With r2SCAN+rVV10, we obtain for polar orthorhombic ZrO2 (space group 29) with a cation-site Ti fraction of 12.5% (clamped to the polar phase's (001) plane at +2% biaxial strain, in its own lowest orientation, one quasi-random Zr28Ti4O64 cell) (remark: not checked against measurements) a shortest axis of the pseudocubic unit cell of 4.983 Å, a bpc (apc ≤ bpc ≤ cpc) of 5.117 Å and a maximum pseudocubic lattice parameter of 5.365 Å.
With PBEsol on r2SCAN+rVV10 geometries, we obtain for anatase TiO2 co-doped with 1 Y substituting for Ti and 1 interstitial Li per 16 formula units (lowest arrangement found, stress-free, space group P1, the ideal anatase cell's axes a ≤ b) (remark: not checked against measurements) an avg. Y Born effective charge (BEC, aa component) of 4.37 e, a mean Born charge of yttrium in the b direction of 4.39 e, an avg. Y Born effective charge (BEC, cc component) of 4.13 e, an avg. Ti Born effective charge (BEC, aa component) of 6.33 e, a mean Born charge of titanium in the b direction of 6.29 e and an avg. Ti Born effective charge (BEC, cc component) of 5.59 e.
Calculations on thermal ALD of CuAl on Al/Cu-terminated η2-CuAl(001) (axes b < c < a) from Cu(hfac)2, then AlI3, then H2 (doses: 10 Pa for 2 s then 100 Pa for 10 s then 100 Pa for 10 s, with 5 s purges, hfac: hexafluoroacetylacetonate) with a mean-field microkinetic model on r2SCAN+rVV10//rev-vdW-DF2 (worse than guessing on published processes) (remark: this model missed its lab check; the precursor already loosens a ligand as it lands; the model has no sink for the precursor's carbon, so any that stays limits growth; saturation is unsure, as dense layers rebuild the surface; no growth of CuAl, with solid Al2O3 favoured; that may be false, as this functional puts deposition too far uphill) yield a net per-cycle Al growth at 400 °C of 0.00 atoms/nm² and a net per-cycle Cu growth at 400 °C of 0.00 atoms/nm².
Calculations on phosphorus at the germanium position complexed with yttrium at the germanium position in hexagonal germanium(IV) oxide (charge +1, spin 1/2, about C1 symmetry, nucleus: O with 1 Ge at 1.71 Å and 1 Y at 2.06 Å, 2.87 Å from the atom with the most spin) with r2SCAN on HSE06 geometries (remark: a lower, rearranged state exists; in a test radical the isotropic part was over 25% off the all-electron value) yield an isotropic hyperfine interaction with the oxygen-17 nucleus of -15.5 MHz and a ¹⁷O anisotropic hfi parameter (A∥ − a)/2 of -13.7 MHz.